Simulation summary

crystal, space group, functional, result
Ti₆GeSb₂, P6̄2m, r²SCAN, 3d-projected local density of states at the Fermi level per eV per titanium atom 0.51; 4s-projected local density of states at the Fermi level per eV per germanium atom 0.003; 4p-projected local density of states at the Fermi level per eV per germanium atom 0.036; 5s-projected local density of states at the Fermi level per eV per antimony atom 0.002; 5p-projected local density of states at the Fermi level per eV per antimony atom 0.036
ScMgB4, P6/mmm, r²SCAN, 3d-projected local density of states at the Fermi level per eV per scandium atom 0.33; 2p-projected local density of states at the Fermi level per eV per boron atom 0.14
Y₂RhPd₃Ge₄, P4̄m2, r²SCAN, 4d-projected local density of states at the Fermi level per eV per yttrium atom 0.76; 4d-projected local density of states at the Fermi level per eV per rhodium atom 0.82; 4d-projected local density of states at the Fermi level per eV per palladium atom 0.27; 4s-projected local density of states at the Fermi level per eV per germanium atom 0.053; 4p-projected local density of states at the Fermi level per eV per germanium atom 0.39
Pt5Al3, Pbam, r²SCAN, 5d-projected local density of states at the Fermi level per eV per platinum atom 0.26; 3p-projected local density of states at the Fermi level per eV per aluminum atom 0.22